Simulation summary

Within r2SCAN molecular dynamics, the recoil ejection of F from the surface of hydroxylated monoclinic HfO2(001), with 7.6 bridging OH per nm², then modified (OH replaced by F: 0.9 per nm²) (T = 0 K, cell area A = 1.06 nm², E_recoil = 9.518 eV, outward and ⊥ surface, F bound to 2 substrate Hf atoms, height −0.60 Å relative to the topmost atom, single trajectory) (remark: the fragment may still share charge with the slab where its flight was stopped) is found to have a gain in potential energy (at 48.25 fs) of 5.73 eV and a gain in potential energy (at 57.25 fs) of 5.87 eV. Within r2SCAN molecular dynamics, the recoil ejection of GeF from the surface of clean Ge(100)-p(2×2) buckled-dimer surface after addition of 6.3 F atoms per nm² (single 6.209 eV recoil event, entire GeF fragment knocked perpendicularly away from the surface, initially held by 3 Ge–Ge bonds with its Ge atom 1.64 Å lower than the highest atom, lateral cell area 1.28 nm², 0 K) is found to have a gain in potential energy (at 15.37 fs) of 0.82 eV, a gain in potential energy (at 31.95 fs) of 2.29 eV, a gain in potential energy (at 50.79 fs) of 3.10 eV, a gain in potential energy (at 73.67 fs) of 3.27 eV, a gain in potential energy (at 96.55 fs) of 3.33 eV and a gain in potential energy (at 122.71 fs) of 3.66 eV. Within r2SCAN molecular dynamics, one impact of a neutral 12 eV H atom on adsorbate-free buckled-dimer Si(100)-p(2×2) surface (normal incidence, impact parameters 1.79 Å to top-layer Si and 0.84 Å to Si at depth 1.4 Å, slab at 0 K, depth measured from the topmost host atom, positive inward) (remark: one trajectory, not a mean) is found to have a gain in potential energy (at 85.3 fs) of 0.29 eV. One impact of a neutral 15 eV Ar atom on initially bare W(110), after adding 14.2 O per nm² (incident along the normal, on a line that passes 1.43 Å from O 1.2 Å above the top and 1.75 Å from O 1.2 Å above the top, slab at 0 K, depths below the host's highest atom, negative above it) was studied in r2SCAN molecular dynamics (remark: one trajectory, not a mean), where its gain in potential energy (at 278.5 fs) equals 4.67 eV. The recoil ejection of GeCl from the surface of H-terminated Si₀.₅Ge₀.₅(100)-(2×1), one H per dimer atom, with Cl replacing H at 6.5 nm⁻² (individual trajectory after a 7.902 eV surface-normal kick toward the vacuum on GeCl as a whole, linked to the slab by 3 Ge–Si bonds, its Ge located 2.09 Å below the uppermost atom, 1.22 nm² cell at 0 K) was studied in r2SCAN molecular dynamics, where its gain in potential energy (at 14.89 fs) equals 0.88 eV, its gain in potential energy (at 30.22 fs) equals 2.45 eV, its gain in potential energy (at 47.61 fs) equals 3.91 eV, its gain in potential energy (at 72.01 fs) equals 4.68 eV, its gain in potential energy (at 95.86 fs) equals 5.02 eV and its gain in potential energy (at 127.66 fs) equals 5.51 eV. One impact of a neutral 25 eV Ne atom on single layer of MoS₂ (incidence along the surface normal, impact parameters of 1.44 Å and 1.89 Å with respect to two first-layer S atoms, surface temperature 0 K, depth counted downward from the top host atom) was studied in r2SCAN molecular dynamics (remark: one trajectory, not a mean), where its gain in potential energy (at 0.8 fs) equals 0.00 eV, its gain in potential energy (at 5 fs) equals 0.14 eV, its gain in potential energy (at 9.3 fs) equals 1.15 eV, its gain in potential energy (at 13.7 fs) equals 4.66 eV, its gain in potential energy (at 16.6 fs) equals 7.52 eV and its gain in potential energy (at 18.7 fs) equals 8.91 eV. Within r2SCAN molecular dynamics, one impact of a neutral 25 eV Ar atom on initially bare TiN(100), after 5.6 exchanges per nm² of N for O (normal impact, line of incidence missing the top O by 1.02 Å and the Ti 0.2 Å below the top by 1.35 Å, substrate at 0 K, z measured downward from the highest host atom, z < 0 above) (remark: one trajectory, not a mean) is found to have a gain in potential energy (at 38.5 fs) of 12.40 eV, a gain in potential energy (at 75.9 fs) of 16.68 eV, a gain in potential energy (at 126.4 fs) of 11.59 eV, a gain in potential energy (at 157.3 fs) of 8.68 eV, a gain in potential energy (at 171.3 fs) of 10.90 eV and a gain in potential energy (at 199.4 fs) of 10.49 eV. Within r2SCAN molecular dynamics, one impact of a neutral 25 eV H atom on reorganized amorphous Si₃N₄ network with fluorine and NH present (perpendicular incidence, target point 0.1 Å from the highest Si, line 0.69 Å from F lying 0.6 Å above the top and 0.10 Å from Si lying 0.8 Å below the top, substrate at 0 K, depth zero at the host's highest atom and negative above it) (remark: one trajectory, not a mean; a learned potential made the glass) is found to have a gain in potential energy (at 6.1 fs) of 9.38 eV, a gain in potential energy (at 7.1 fs) of 3.32 eV, a gain in potential energy (at 9.1 fs) of 2.82 eV, a gain in potential energy (at 11.8 fs) of 19.51 eV, a gain in potential energy (at 14.9 fs) of 1.58 eV and a gain in potential energy (at 16.9 fs) of 1.51 eV. Within r2SCAN molecular dynamics, one impact of a neutral 50 eV Ar atom on Mo(110), with half a layer of O in threefold hollows (2×1) (incident along the normal, aimed at a point 0.1 Å from the middle of the widest gap between the top atoms, on a line that passes 1.57 Å from Mo 0.1 Å below the top and 1.60 Å from Mo 0.1 Å below the top, slab at 0 K, depths below the host's highest atom, negative above it) (remark: one trajectory, not a mean) is found to have a gain in potential energy (at 28.3 fs) of 22.03 eV, a gain in potential energy (at 34.9 fs) of 20.35 eV, a gain in potential energy (at 39.4 fs) of 29.67 eV, a gain in potential energy (at 51.9 fs) of 17.69 eV, a gain in potential energy (at 76.1 fs) of 24.69 eV and a gain in potential energy (at 110 fs) of 31.29 eV. The recoil ejection of GaF from the surface of rearranged form of fluorinated β-Ga2O3(010), with terminal F and bridging F (outward-normal kick to the whole GaF group incl. shared ligands, 2 Ga-O, 3 Ga-F and 1 F-Ga bonds to the surface, Ga 1.57 Å below the highest atom, 1.37 nm² cell, 0 K, one trajectory, 14.49 eV recoil) was studied in r2SCAN molecular dynamics, where its gain in potential energy (at 9.47 fs) equals 1.75 eV, its gain in potential energy (at 20.1 fs) equals 3.26 eV, its gain in potential energy (at 32.06 fs) equals 5.04 eV, its gain in potential energy (at 44.54 fs) equals 5.71 eV, its gain in potential energy (at 62.05 fs) equals 6.70 eV and its gain in potential energy (at 83.26 fs) equals 6.54 eV. One impact of a neutral 50 eV Ar atom on amorphous SiO2 with 1.4 free OH per nm² (incident at 55° from the normal, on a line that passes 1.36 Å from O 3.6 Å below the top and 1.60 Å from O 4.2 Å below the top, slab at 0 K, depths below the host's highest atom, negative above it) was studied in r2SCAN molecular dynamics (remark: the total energy wasn't well conserved; one trajectory, not a mean; a learned potential made the glass), where its gain in potential energy (at 0.8 fs) equals -0.02 eV, its gain in potential energy (at 5 fs) equals 0.04 eV, its gain in potential energy (at 9.2 fs) equals 0.21 eV, its gain in potential energy (at 13.4 fs) equals 0.41 eV, its gain in potential energy (at 17.6 fs) equals 0.42 eV and its gain in potential energy (at 21.8 fs) equals 0.34 eV.